Computed values

Cr₂Fe (Fmmm, orthorhombic) was studied in r2SCAN, where its average Fermi velocity equals 4.235 10⁵ m/s.
SrPd₂In (R-3m, rhombohedral) was studied in HSE06 (remark: doubtful), where its average Fermi velocity equals 8.112 10⁵ m/s.